We ran HSE06 hybrid DFT on triclinic Sr7Bi2Sn23O32 (P1, triclinic) and found that its magnetic moment is 0.00 Bohr magnetons per atom. When rhombohedral Mg8Hg7TcSe8S8 (R3m, rhombohedral) is calculated with r2SCAN+rVV10, the mass per unit volume is 5.25 g cm⁻³, the ΔE vs. competing phases is 171 meV/atom and the atomization energy per atom is 3.10 eV/atom.